Simulation summary

N out-diffusion at the W(110) surface (adsorbate density 10.5 N nm⁻² (6/cell), subsurface-to-surface path of the weakest-bound atom between its lowest-energy sites, initial depth up to 2.15 Å, remaining adsorbates on the surface) was studied in BEEF-vdW + harmonic transition-state theory on rescaled rev-vdW-DF2 geometries and vibrations (remark: not checked against measurements; the saddle leads to a state with another adatom moved), where its log₁₀(k/s⁻¹) at 200 °C equals 0.6, its log₁₀(k/s⁻¹) at 300 °C equals 2.8 and its log₁₀(k/s⁻¹) at 400 °C equals 4.3.
Within GGA-PBEsol, the band of the symmetric N-C stretch of CH3 bonded to N (the lower in wavenumber of 2 such; one mode per cell) at the reacting site after the step Hf(NMe2)4 → Hf(NMe2)3* + NMe2* on clean AlN(101̄0) slab (in-plane cell area of 0.9 nm²) (remark: not checked against measurements; the product may have lower forms; rough, from few k-points) is found to have a sum of the two in-plane components of the infrared intensity per cell of 18 km/mol.
The vacancy–H complex (V_O–Hᵢ) in hexagonal La₂O₃ [#164] (charge +1, at a 6-fold site of O, D3d symmetry) was studied in RPBE at r2SCAN's lattice (remark: the H fills the vacancy), where its ⟨d(H–La)⟩ (defect H, 6 neighbors, 70-site cell, 1 k-point) equals 2.803 Å.
Ta substituting for Si at the (113) twin boundary in C54 TiSi2 (one solute atom per 0.72 nm², with a the shortest axis and c the longest) was studied in r²SCAN (remark: not checked against measurements; the fracture surfaces are metastable), where its Δ(2γ_int) per solute atom in the Rice-Wang model, solute at its most stable site on either fracture surface (negative = embrittling) equals -0.20 eV, its work of separation with solute minus that without, per area (solute at the most stable site of either fracture surface) equals -0.04 J m-2 and its free-surface segregation energy ΔE_seg^FS in TiSi₂, relative to the solute on a substitutional bulk site, for the most stable site on either fracture surface (negative = segregation favored) equals -2.22 eV.
Pt migration by the vacancy mechanism in Ni2Al3 [P-3m1] (on Ni's site, paired with a vacancy of Ni) was studied in r²SCAN (remark: this method missed its lab check), where its extrinsic diffusion activation energy (fixed vacancy concentration) equals 2.74 eV.
Within rev-vdW-DF2, SiH₃CH₃/IrSi(011) (b < a < c setting, Si-terminated) with 5.1 F/nm² preadsorbed (in-plane cell area 1.57 nm²) (remark: this method missed its lab check on clean surfaces; it may split as it lands) is found to have an adsorption energy E_ads (negative = bound) of -0.74 eV.
Within RPBE on rescaled rev-vdW-DF2 geometries, subsurface B_i in NbSi₂(101̄2) (Si termination) (1.0 B atoms/nm², lowest-energy site within 2.15 Å below the surface) (remark: the same calculation in rev-vdW-DF2 missed its lab check on pure metals) is found to have an E_abs(B) vs. BH₃(g) − 3/2 H₂(g) (exothermic if < 0) of -0.72 eV and an energy referenced to boron adsorbed on the surface of 0.20 eV.
Within RPBE//r2SCAN+rVV10, the reaction H* + H* → H2(g) (recombinative desorption) at facing atoms of two dimer rows (Ge-H and Sn-H) on (001)-(2×1) surface of Ge, clean away from the reaction site (A = 2.56 nm² per surface cell) (remark: r2SCAN+rVV10 missed its lab check on barriers) is found to have an Ea of 1.27 eV and a reverse reaction barrier relative to the adsorbed product state of 1.19 eV.
Within r2SCAN ΔSCF, an In atom (neighbours O at 2.08, 2.12, 2.13, 2.17, 2.23 and 2.35 Å; nearest metal Ga at 2.90 Å; 2.51 Å from the defect) at interstitial H (charge +1; as a hydroxyl; nearest metals Ga at 2.4 Å, Ga at 2.5 Å, In at 2.5 Å, Ga at 2.7 Å and Ga at 3.3 Å) in amorphous In-Ga-O with In:Ga = 1:5 (remark: not checked against measurements; a learned potential made the glass; without the cell's charged background, about 0.2 eV higher per unit of positive charge) is found to have a ΔBE(In 3d) relative to the In mean in the defect-free film of 0.01 eV.
The N–C complex (N_Si–Cᵢ) in Si-I (overall spin moment 0 μB when the defect charge is +1, 1 μB when it is 0) was studied in DD-r2SCAN + one-dimensional multiphonon theory with HSE06 coupling (remark: the carrier changes its orbital on the way; such values missed their lab check badly, and real capture can be far faster), where its hole capture cross-section σp at 300 K via direct multiphonon emission, defect charge q = 0 before capture equals 2.7e-15 cm².
The band of the W-F stretch of F bonded to W (one mode per cell) at the reacting site after the step WF5* → WF4* + F* (earlier: WF6 dissociates at its bond to F) on clean Mo(110) surface (in-plane cell area of 1.1 nm²) was studied in r2SCAN+rVV10 (remark: other bonds also changed, which the equation doesn't show; the product may have lower forms), where its avg. bond length (stretching bonds) equals 1.855 Å and its Cartesian spring constant between the bonded atoms along the internuclear axis equals 25.8 eV/Å².
Within HSE06, N at the O position (N_O) in orthorhombic HfO₂ (hafnium oxide) [#29] (4-fold Hf-coordinated O site, mean distance 2.18 Å, total magnetic moment 0 μB for q = +5 and 1 μB for q = +4, metastable configuration for q = +4) (remark: it has rearranged away from the named sites; one charge is never the lowest (negative U); an unsure charge correction; a lower structure may be missing) is found to have a (5+/4+) CTL above the VBM of 3.84 eV and a (5+/4+) CTL below the CBM of 2.25 eV.